First-principles data

r²SCAN predicts that Al1 Gd3 S7 Zn1 (P6<sub>3</sub>) has a shear modulus G of 33 GPa and a modulus of elasticity of 82 GPa.
r²SCAN gives Pd<sub>5</sub>Ge (C2/m) a shear modulus G of 47 GPa and a modulus of elasticity of 128 GPa.
r²SCAN predicts that CuMgInTe<sub>3</sub> (C222<sub>1</sub>) has a shear modulus G of 18 GPa and a modulus of elasticity of 48 GPa.
r²SCAN gives SrHfP<sub>2</sub> (R-3m) a shear modulus G of 58 GPa and a modulus of elasticity of 140 GPa.
r²SCAN predicts that SrGe2O5 (C2/c) has a shear modulus G of 28 GPa and a modulus of elasticity of 71 GPa.
r²SCAN gives cubic hafnium(IV) nitride (I-43d) a shear modulus G of 117 GPa and a modulus of elasticity of 297 GPa.
r²SCAN gives Mg<sub>2</sub>GaCr<sub>3</sub>S<sub>8</sub> (R-3m) a shear modulus G of 36 GPa and a modulus of elasticity of 96 GPa.
r²SCAN gives V<sub>2</sub>InC (P6<sub>3</sub>/mmc) a shear modulus G of 112 GPa and a modulus of elasticity of 274 GPa.
r2SCAN+U gives lithium nickel vanadate (LiNiVO<sub>4</sub>) (P4<sub>1</sub>22) a shear modulus G of 73 GPa and a modulus of elasticity of 185 GPa.
r²SCAN gives RhNbO<sub>4</sub> (C2/m) a shear modulus G of 65 GPa and a modulus of elasticity of 175 GPa.
r²SCAN predicts that TiAsTe (Immm) has a shear modulus G of 70 GPa and a modulus of elasticity of 165 GPa.
r²SCAN gives YMoN3 (Pna21) a shear modulus G of 75 GPa and a modulus of elasticity of 195 GPa.